DFT results

ordered ZrPCl₀.₅Br₀.₅, 2D sheet, isotropic in-plane strain of +1% by r2SCAN (remark: doubtful) => VBM depth below vacuum 4.33 eV
Ga₃Te₂Se, 2D sheet by LDA (remark: doubtful) => VBM depth below vacuum 5.24 eV
Hf₃Se₅S, 2D sheet, isotropic in-plane strain of +0.8% by HSE06@PBE => VBM depth below vacuum 6.21 eV
ZrSe₂, 2D sheet by PBE => VBM depth below vacuum 5.62 eV
InS, 2D sheet by PBEsol => VBM depth below vacuum 6.40 eV
GeBi2Te4, sheet, +1% uniaxial strain in its plane, at right angles to a shortest lattice vector by PBE (remark: doubtful) => VBM depth below vacuum 4.64 eV
CrI₃, 2D sheet, isotropic in-plane strain of +0.75% by PBE => VBM depth below vacuum 5.47 eV
GeS, 2D sheet by PBEsol => VBM depth below vacuum 4.60 eV